{"compound": "Ti₄GaSi", "space_group": "P4/mcc", "method": "DFT (r2SCAN)", "absorption cross section per unit volume of a small sphere in water from 400 to 700 nm [μm²/μm³]": 16, "absorption cross section per unit volume of a small sphere in water from 700 to 1350 nm [μm²/μm³]": 5.4}
{"compound": "MgZr₂In₃", "space_group": "Cmmm", "method": "DFT (r2SCAN)", "absorption cross section per unit volume of a small sphere in water from 400 to 700 nm [μm²/μm³]": 12, "absorption cross section per unit volume of a small sphere in water from 700 to 1350 nm [μm²/μm³]": 5.6}